Computed values

single Br-for-Ti substitution 2.8 Å deep in the Si/Ti-terminated C54-TiSi2(131) slab, off-site relaxation of Br, indices for a cell with a < b < c
functional: rev-vdW-DF2
remark: a host atom moved far off its site; metastable, as a structure with a displaced host atom lies over 1 eV lower
height of Br above the clean surface's top atoms: -1.92 Å
displacement of Br from the lattice site: 0.94 Å
distance from Br to the nearest Si: 2.45 Å
distance from Br to the nearest Ti: 2.51 Å
Bader charge of Br: -0.64 e
largest displacement of a host atom: 1.20 Å